Computed values

A Ga atom (bonded to 5 O; to 6 O without the defect; 3.98 Å from the defect) at an O vacancy holding two H (charge 0; as two H on metals; the missing O was bonded to 3 Ga; nearest metals Ga at 1.8 Å, Ga at 2.0 Å, Ga at 2.4 Å, Ga at 2.8 Å and Zn at 3.2 Å) in amorphous phase of In-Ga-Zn-O with 1:4:1 cation stoichiometry was studied in HSE06 on r²SCAN geometries (remark: such values missed their lab check; a learned potential made the glass), where its quadrupole coupling C_Q of ⁷¹Ga equals 14.7 MHz.